Computed values

ZnAuMn<sub>4</sub>N<sub>2</sub> (space group Amm2, orthorhombic)
functional: r2SCAN
resistivity times mean free path along worst axis: 97.1 ×10⁻¹⁶ Ω m²